r2SCAN meta-GGA predicts that K₃ClBr₂ in P3̄m1, #164 (at 2 GPa) has a static relative permittivity of 4.2.

rVV10 gives V4AuSnC2 in P-6m2 a volume per atom of 13.4 Å³/atom.

r²SCAN+D3(BJ) gives Nb₂AsP in Pc, #7 (+3.6% [100]/[010] shear strain) an E(ε) − E(0) of 5.903 meV atom⁻¹ and a shear stress σs of 3.059 GPa.

r2SCAN meta-GGA gives Hg₆SeTe₅ in Pmm2, #25 (remark: without LO-TO splitting) a top zone-centre optical mode of 156 cm-1.